Simulation summary

interstitial H near the interface of SiO2 on Si0.75Ge0.25(001) strained to Si, 0.9 Å into the amorphous SiO2 from interface 2, bonded to 1 O at charge +1, bonded to 1 Si at charge -1 by r2SCAN (remark: one site in one model; its rebonding leaves an atom further out short of a bond; the same calculation in HSE06 missed its lab check) => thermodynamic charge transition level ε(+1/0) referenced to the Si$_{0.75}$Ge$_{0.25}$ valence band maximum 0.18 eV
cubic Sc$_2$O$_3$, interstitial indium diffusion, path: the lowest for long-range travel, charge +3 by r2SCAN (remark: a rival form or path lies close; not checked against measurements) => E$_m$(ΔV/V$_0$ = -1.5%, hydrostatic strain) 1.555 eV, E$_m$(ΔV/V$_0$ = +1.5%, hydrostatic strain) 1.299 eV, E$_m$ at -2% biaxial (001) in-plane strain, most favourable orientation 1.557 eV, E$_m$ at +2% biaxial (001) in-plane strain, most favourable orientation 1.165 eV, migration energy at -1% strain under uniaxial stress along [110], most favorable orientation 1.438 eV, migration energy at +1% strain under uniaxial stress along [110], most favorable orientation 1.360 eV
Si(111), with one OH on each top Si atom, ordered monolayer of the silanetriol C8H20O3Si (O-H* + R-Si(OH)3 → O-Si(OH)2R* + H2O, R = octyl) by rev-vdW-DF2 (remark: this kind of calculation missed its lab check; the silanes aren't cross-linked) => most favorable packing density by energy per molecule (3.13 or 3.91) 3.13 molecules/nm²
vapor-phase conversion of Co(CH$_2$CHCH$_2$)(CO)$_3$ to Co(CH$_3$CH(CH$_3$)O)(CO)$_3$ by protonolysis with CH$_3$CH(CH$_3$)OH (byproduct CH$_3$CHCH$_2$) by ωB97X-D3(BJ) => activation entropy at 298 K and 1 bar relative to the separated reactants on the singlet surface -185.2 J/(mol K), ΔZPE‡ (singlet, relative to separated reactants) -10.7 kJ/mol
wet-etch step in which H$_3$PO$_4$ in water breaks the W-O bond of the WO$_3$ cluster model WO$_2$(OH)-OWO$_2$OH, 1 further explicit water, [etchant] = 1 M, path with the metal binding the incoming group first by r2SCAN-D4/SMD//B3LYP-D4 (remark: this method missed its lab check; includes the metal's uptake of water; the metal may hold too few waters; forms with a further bridge, which can be much lower, were left out) => complexation free energy at 25 °C (reactant complex minus separated reactants) -20.9 kJ/mol, first transition-state free energy referenced to the reactants at infinite separation (tungsten–oxygen bond formation, 25 °C) -19.3 kJ/mol, Gibbs energy change at 25 °C from the separated reactants to the first intermediate (bond uncleaved, metal bearing a new group other than water) -38.7 kJ/mol, Gibbs energy at 25 °C of the second transition state, where the tungsten–oxygen bond forms, referenced to infinitely separated reactants -19.3 kJ/mol, G(INT2) − G(separated reactants) at 25 °C (bond intact, new non-aqua ligand on the metal) -24.8 kJ/mol, G$_{rel}$ of the 3rd TS (W-O bond-breaking step, T = 25 °C, zero at isolated reactants) -3.2 kJ/mol
ZrSiO4 [I41/amd], N on O's site next to N on O's site, charge -1, spin 1/2, about C1 symmetry, nucleus: O with 1 Si at 1.63 Å and 2 Zr at 2.13 to 2.26 Å, 2.81 Å from the atom with the most spin by PBEsol on HSE06 geometries (remark: this charge is never the stable one; the sign means little, as η is near 1) => C$_Q$(¹⁷O) -2.31 MHz
4H-SiC, sulfur–silicon complex (S$_\text{C}$–Si$_\text{C}$), 4H, Q = 0, C–Si bonds of 1.88–1.90 Å (4 bonds) at one C site and 1.89 Å (4 bonds) at the other by r2SCAN (remark: such values missed their lab check) => initial-state C 1s core-level binding energy shift relative to the pristine crystal for an atom 4.5 Å from the defect center (higher value of 2 inequivalent site types at that distance) 0.24 eV, C 1s initial-state CLS (binding-energy scale, perfect-crystal reference) of one atom at a distance of 4.7 Å from the defect centre 0.01 eV
phosphorus in-diffusion at the Mo/Si-terminated tetragonal MoSi$_2$(110) surface, 1.9 P/nm², surface → subsurface (2.15–4.3 Å), most stable sites by rev-vdW-DF2 (remark: not checked against measurements; a lower route may have been missed; the saddle leads to a state with a displaced host atom) => energy barrier for the entire pathway, neglecting zero-point vibrational energy 6.75 eV, ZPE(TS) − ZPE(IS) 0.01 eV, rate prefactor ν at 300 °C 1.8e+12 s⁻¹
clean Au(111), band of the antisymmetric C-H stretch of CH3 bonded to N (4 modes per cell) at the reacting site after the step SiMe3(NMe2) → SiMe3* + NMe2*, simulation cell of 1.2 nm² by rev-vdW-DF2 (remark: not checked against measurements; the real surface's full reconstruction is left out; the product may have lower forms) => infrared intensity per cell for polarization perpendicular to the surface 27 km/mol
amorphous Ga2O3, Ga atom (neighbours O at 1.86, 1.88, 1.89 and 1.92 Å; nearest metal Ga at 2.99 Å; 3.99 Å from the defect) at an O vacancy with one H 3.0 Å away (charge 0; as H on metal; the missing O was bonded to 3 Ga; the metals nearest to the vacant site are Ga at 1.2 Å, Ga at 1.8 Å, Ga at 2.5 Å, Ga at 3.1 Å and Ga at 3.2 Å) by HSE06 on r2SCAN geometries (remark: a learned potential made the glass; this form is never the stable one in HSE06) => s-like net spin within the atom's PAW radius 0.002 electrons, p-electron spin moment of the atom within its PAW sphere 0.002 electrons, d component of the site-projected spin magnetisation (PAW sphere) 0.001 electrons
ScPtGa [Pnma, orthorhombic] by r2SCAN (remark: not checked against measurements) => resistivity–mean free path product for transport along a, constant-λ approximation 9.64 ×10⁻¹⁶ Ω m², ρλ along the b axis at constant λ 13.5 ×10⁻¹⁶ Ω m², ρ₀λ product along c (constant mean free path approximation) 22.9 ×10⁻¹⁶ Ω m², ρλ averaged over directions at constant λ 13.5 ×10⁻¹⁶ Ω m²
gaseous LaCl2(OtBu), name: (tert-butoxo)dichlorolanthanum by binary-encounter-Bethe (BEB) theory on Hartree-Fock orbitals with an ωB97M-V threshold (remark: not checked against measurements) => ionization rate constant K$_{iz}$ for Maxwellian electrons at T$_e$ = 2 eV 4.1e-16 m³/s, ionization rate constant K$_{iz}$ for Maxwellian electrons at T$_e$ = 3 eV 3.9e-15 m³/s, ionization rate constant K$_{iz}$ for Maxwellian electrons at T$_e$ = 5 eV 2.8e-14 m³/s, ionization rate constant K$_{iz}$ for Maxwellian electrons at T$_e$ = 10 eV 1.5e-13 m³/s
Ta$_2$N [P$\bar{3}$m1, trigonal], randomly placed Ru atoms on Ta sites, 12.1 defects per 100 lattice sites, i.e. 18% of the Ta sublattice, static lattice, directionally averaged by LDA + Kubo-Greenwood on PBEsol geometries => residual (zero-temperature) resistivity 148 μΩ·cm, concentration-normalised residual resistivity of the defects 12 μΩ cm per % of sites
Zn–O bond scission in Zn(OH)(H$_2$O)$_2$–OIn(OH)$_2$(H$_2$O) by the HF$_2$⁻ ion in water (cluster model of In-, Ga-, Zn- or Sn-based oxides like IGZO or ITO), 3 additional explicit water molecules, 1 M etchant, pathway in which the metal first binds the incoming group by PBE0-D3(BJ)/SMD//B3LYP-D4 (remark: this method missed its lab check; the change with temperature is unreliable; the metal has fewer neighbors than in many solids, so may react far more easily than its film; the metal may hold too few waters; ωB97M-V's barriers on metals are below measured ones; forms with a further bridge, which can be much lower, were left out) => log10(k$_{Eyring}$/s⁻¹) per bond at 80 °C with 1 mol/L etchant 7.6
monoclinic HfO$_2$, lanthanum–zirconium complex (La$_\text{Hf}$–Zr$_\text{Hf}$), charge 0, spin 1/2, about C1 symmetry, nucleus: Hf with 7 O at 2.02 to 2.29 Å, 3.89 Å from the atom with the most spin by r2SCAN on HSE06 geometries (remark: the isotropic part lacks core polarization) => ¹⁷⁷Hf Fermi contact hyperfine interaction 1.41 MHz, ¹⁷⁷Hf dipolar HFC A$_{dip}$ (A∥ = A$_{iso}$ + 2A_dip) 3.24 MHz
adsorbed Ru(acac)2(CO)$_2$ → adsorbed Ru(acac)(CO)$_2$ + adsorbed acac on Ru(0001) pre-covered by Si at 12.6 nm⁻², 1.59 nm² cell, acac: acetylacetonate by harmonic transition-state theory on r2SCAN+rVV10//rev-vdW-DF2 (remark: the same calculation in rev-vdW-DF2 missed its lab check on clean surfaces' barriers; the layer has a lower arrangement that the search missed; the search may have missed a lower arrangement of the layer; the path may rise further; only an estimate, as no saddle converged; may be too fast, as any rise to the separated fragments isn't counted) => log10 of the reactive sticking probability at 300 °C -2.1
amorphous In-Zn-O with In:Zn = 2:1, O atom (bonded to 3 In and 1 Zn at 2.04 to 2.41 Å), quenched structure 4, no defects by r2SCAN with semicore states (remark: such values missed their lab check; a learned potential made the glass) => nuclear quadrupole coupling constant C_Q of ¹⁷O 4.32 MHz
As dangling bond backed by two Ga and one As, near the Al$_2$O$_3$/As-terminated GaAs(001) interface, 1.2 Å into the GaAs from interface 1, the upper As-terminated (001) face of GaAs against Al2O3, total charge 0, reaction: As• + H2O → As-OH + H by LC-ωPBE (remark: one path at one site in one model; the released atom ends up bonded, not free; not checked against measurements) => energy of the initial state with respect to the neutral dangling bond plus free H$_2$O -0.51 eV, E$_{TS}$ − E(DB⁰) − E(H$_2$O, gas) 0.44 eV, FS energy referenced to the separated reactants, neutral dangling bond and gas-phase H$_2$O -0.76 eV
P63mc phase of ZnO incorporating 1.2×10²¹ Ge atoms per cm³ in place of 2.78% of its Zn atoms, non-SOC calculation, ordered array of charge-neutral dopants, undoped r2SCAN cell parameters, dopant point group 3m by r2SCAN (remark: the same calculation in HSE06 missed its lab check; another form is close in energy, and other methods may prefer it) => conductivity effective mass along c (pristine host, rigid-band model, same electron density) 0.551 m0, in-plane (⊥ c) electron optical mass for the rigid-band host at equal carrier concentration 0.573 m0
gaseous Co(MeCp)(chd)⁻, doublet, anion of: (1,3-cyclohexadiene)(methylcyclopentadienyl)cobalt by PBE0-D3(BJ)//ωB97X-D3(BJ) => relative electronic energy of the quartet state (doublet = 0) 0.21 eV
Rh_3 on clean Ge(100)-p(2×2) with buckled dimers, energetically lowest form found, including reactive binding to the surface by PBEsol (remark: the same calculation in r2SCAN+rVV10 missed its lab check; an atom lies within the surface; the lowest form lies wholly beneath the top layer; it reacts with the surface, and a lower structure may well be missing) => energy gain per atom on clustering of isolated adatoms (positive if clustering is favorable) -0.46 eV, E$_f$/atom, referenced to the bulk metal -0.16 eV
wurtzite GaN, palladium atom occupying a gallium lattice site (Pd$_\text{Ga}$), neutral defect with 3 unpaired electrons, concentration 1 × 10²⁰ cm⁻³ by r2SCAN + T-matrix and Boltzmann transport (remark: this method missed its lab check; leaves out scattering by the defect's spin or reorientation) => lattice thermal conductivity perpendicular to the c axis at 300 K 122 W/m·K, lattice thermal conductivity along the c axis at 300 K 123 W/m·K
α-AlF$_3$(01$\bar{1}$2) with a single AlF$_3$ ad-unit, reaction Al(tfac)* + 2 F* → AlF2(tfac)(g) (tfac = trifluoroacetylacetonate) at the added Al atom (originally bonded to 5 F), cell area 1.92 nm² by ωB97M-V//r2SCAN+rVV10 (remark: not checked against measurements; a state may be metastable) => etch product desorption energy 2.89 eV
amorphous In-Ga-O with In:Ga = 2:1, In atom (bonded to 6 O at 2.16 to 2.24 Å), quenched structure 3, no defects by r2SCAN with semicore states (remark: such values missed their lab check, which had only other elements; a learned potential made the glass) => QCC C_Q for In-115 -85 MHz